Simulation summary

At the SevenNet-0 (machine-learned potential) level, a (010) slab of YScIn2N4 in Cm, #8 (film 6.6 angstroms in thickness) shows a γ_surf of 1.52 J/m2. According to DFT (LDA), the (11-20) surface of MoIr in P-6m2 (8.2 Å film) has a γ_surf of 3.51 J/m2. At the SevenNet-l3i5 (machine-learned potential) level, the (100) surface of Ru2IrCo in I4/mmm (3.7 Å film) shows a γ_surf of 1.89 J/m2. At the SevenNet-l3i5 (machine-learned potential) level, the (110) surface of Ba3Sr in Fm-3m (10.3 Å film) shows a γ_surf of 0.14 J/m2. According to PBE+D3(BJ), a (11-20) slab of ordered CdS0.5Se0.5 in P3m1, #156 (film 8.4 angstroms in thickness) (remark: doubtful: it includes the strain energy of another functional's geometry) has a γ_surf of 0.45 J/m2. According to DFT (LDA), a (001) slab of eta-AuSn4 in Ccce, #68 (film 6.7 angstroms in thickness) (remark: doubtful: it includes the strain energy of another functional's geometry) has a γ_surf of 0.58 J/m2. At the DFT (LDA) level, a (100) slab of ZrNiSi2 in Pmn21, #31 (film 5.8 angstroms in thickness) (remark: doubtful: it includes the strain energy of another functional's geometry) shows a γ_surf of 1.81 J/m2. According to SevenNet-l3i5 (machine-learned potential), a (010) slab of LaCu2InO4 in C2/m, #12 (film 3.6 angstroms in thickness) has a γ_surf of 0.53 J/m2.